Simulation summary

| formula | symmetry | theory | remark | result |
|---|---|---|---|---|
| monoclinic Pd₃Ru₂NiSi₃ | Pm, #6 | DFT-LDA | - | density of states within about 0.2 eV of the Fermi level 0.588 states/eV per atom |
| B2 TiPd | Pm-3m | r²SCAN | - | density of states within about 0.2 eV of the Fermi level 1.398 states/eV per atom; mean Fermi velocity 3.824 10⁵ m/s |
| B2 CoHf | Pm3̄m, #221 | GGA-PBE | not the ground state; doubtful | density of states within about 0.2 eV of the Fermi level 0.770 states/eV per atom; largest spin moment on one atom 0.946 μB |
| D022 NbAl₃ | - | GGA-PBE | - | density of states within about 0.2 eV of the Fermi level 0.138 states/eV per atom |